| Crystal | Space group | System | Theory | Remark | Result |
|---|---|---|---|---|---|
| amorphous mixed oxide of indium, gallium and zinc in the atomic proportions 2:1:1 | - | Ga atom (bonded to 4 O; 3.69 Å from the defect) at an O vacancy with one H 2.3 Å away (charge -1; as H on metal; the missing O was bonded to 1 In, 1 Ga and 1 Zn; the metals nearest to the vacant site are Ga at 1.6 Å, In at 1.8 Å, Zn at 2.6 Å, Zn at 2.9 Å and Ga at 3.4 Å) | HSE06 on r2SCAN geometries | such values missed their lab check; a learned potential made the glass; metals trap two of the electrons, and in HSE06 such forms are almost never as stable as charge +1 | quadrupole coupling C_Q of ⁷¹Ga 23.7 MHz |
| c-indium sesquioxide | - | Sn on the In site next to interstitial O, charge 0, spin 1/2, on the In site with 6 O at a mean 2.19 Å, about C1 symmetry, nucleus: In with 6 O at 2.12 to 2.28 Å, 2.53 Å from the atom with the most spin | HSE | this charge is never the stable one; the isotropic part lacks core polarization | principal ¹¹⁵In hyperfine value (smallest in size) -97.9 MHz; principal ¹¹⁵In hyperfine value (middle in size) -108 MHz; principal ¹¹⁵In hyperfine value (largest in size) -108 MHz |
| HfZrO4 | Pc | Rh on Hf's site, polar orthorhombic phase, Hf and Zr in alternate (001) planes, charge 0, spin 1/2, about C1 symmetry, nucleus: Hf with 7 O at 2.02 to 2.35 Å, 3.44 Å from the atom with the most spin | HSE | hardly checked against measurements for such a metal; the isotropic part lacks core polarization | principal ¹⁷⁷Hf hyperfine value (smallest in size) 1.83 MHz; principal ¹⁷⁷Hf hyperfine value (middle in size) 2.10 MHz; principal ¹⁷⁷Hf hyperfine value (largest in size) 3.52 MHz |
| hydroxylated α-cristobalite SiO<sub>2</sub>(101) (single silanols, 4.9 OH/nm²) | - | band of the O-H stretch of hydrogen-bonded OH bonded to Si (the higher in wavenumber of 2 such; one mode per cell) at the reacting site after the step O-H* + SiMe3(NEt2) → O-SiMe2(NEt2)* + CH4, 1.6 nm² cell | rev-vdW-DF2 | the product may have lower forms | mean length of the stretching bonds 0.989 Å |
| galena (lead sulphide) | - | Cl at an interstitial site | r2SCAN+rVV10 with HSE06 band edges | a lower state may be missing; the guest may have taken a host atom's site; this method missed its lab check | highest stable charge 1 e |
| cyclo[CH<sub>2</sub>CHCHCHCHCH]* → C<sub>6</sub>H<sub>6</sub>* + H* on Pt(111) | - | - | rev-vdW-DF2 | not checked against measurements | reaction energy (each species adsorbed separately) -0.38 eV |
| wurtzite gallium(III) nitride | - | Ca on the Ga site next to Ca on the Ga site, charge -1, spin 1/2, about Cs symmetry, nucleus: Ga with 4 N at 1.94 to 1.95 Å, 4.49 Å from the atom with the most spin, mean of 2 alike | PBEsol on HSE06 geometries | - | quadrupole coupling eQVzz/h of ⁶⁹Ga -3.22 MHz; net spin on the atom (in its Voronoi cell) 0.000 electrons |
| B occupying an interfacial Si site in the coincidence-matched Si-terminated CoSi<sub>2</sub>(111)/Ti(0001) heterostructure | - | one solute atom per 0.86 nm², matched at 7:12 surface cells, rotated by 10.9°, Ti strained by -2.2% and -2.2% | GGA-PBEsol | not checked against measurements; an idealized interface, with no sites tried inside the Ti; the partner has distorted; may depend strongly on the coverage; the interface was relaxed in a higher electronic state | segregation energy from a substitutional site in bulk CoSi2 (negative if bound) (most stable site) -1.55 eV |
| aqueous conversion of [Fe(CH2N5)2(H2O)4] (octahedral, quintet, ligand bound by 2 ring N) to [Fe(CH2N5)2(H2O)3] (trigonal bipyramidal, quintet, ligand bound by 2 ring N) | - | balanced by liquid water; ligand, in any protonation state: 5-aminotetrazolate | PBE0-D3(BJ)/SMD//B3LYP-D4 with no outer waters | not checked against measurements | standard Gibbs energy change at 25 °C 2.3 kJ/mol |
| Al 6-atom cluster supported on TiN(111) with a complete F layer occupying the next layer of N sites | - | lowest flat-lying form | r2SCAN+rVV10 | an idealized termination | shortest Al-Al distance within the cluster 2.57 Å; shortest distance to a surface F atom 2.94 Å; net Bader charge on the cluster 0.34 e; net Hirshfeld spin moment on the cluster 0.2 μB; adhesion energy against the free cluster frozen in this shape (positive if bound) 0.88 eV |
| reactant complex of the gas-phase protolysis Ti(N(CH3)2)3Cp + CH3OH → Ti(N(CH3)2)2(CH3O)Cp + HN(CH3)2 | - | singlet | PBE0-D3(BJ)//ωB97X-D3(BJ) | not checked against measurements | enthalpy at 298 K relative to the separated reactants -29.1 kJ/mol |
| Ni(PF<sub>3</sub>)<sub>3</sub>* → Ni(PF<sub>3</sub>)<sub>2</sub>* + PF<sub>3</sub>* on the Ni/Si-terminated NiSi(010) surface (b < a < c) | - | - | harmonic transition-state theory on rev-vdW-DF2 | this method missed its lab check on barriers | log10 of the backward rate constant in s⁻¹ (300 °C, per site at unit coverages) 6.0 |